Simulation summary

* N dangling bond (backed by two Ga and one Al) with O in place of the N near the interface of SiO2 on the polar faces of Al0.25Ga0.75N, interface 2 (SiO$_{2}$ on N-polar Al$_{0.25}$Ga$_{0.75}$N(000$\bar{1}$)), 1.1 Å into the Al$_{0.25}$Ga$_{0.75}$N: HISS (remark: one site in one model; not checked against measurements) passivation reaction energy (negative if exothermic) exchanging atoms with O2 molecules and N2 molecules (Fermi level at mid-gap of Al0.25Ga0.75N) -4.56 eV
* N dangling bond (backed by three Ga) with O in place of the N near the interface of SiO2 on the polar faces of GaN, interface 2 (SiO$_{2}$ on N-polar GaN(000$\bar{1}$)), 1.0 Å into the GaN: r2SCAN (remark: one site in one model; not checked against measurements) passivation reaction energy (negative if exothermic) exchanging atoms with O2 molecules and N2 molecules (Fermi level at mid-gap of GaN) -4.23 eV